Calculated properties

[r2SCAN] Pb7SeTe6 (space group C2/m) (remark: doubtful): electron effective mass = 0.18 m0
[r2SCAN] monoclinic Y2GeSiO7 (space group Cm, monoclinic), -1.5% strain applied along the [001] axis: electron effective mass = 0.49 m0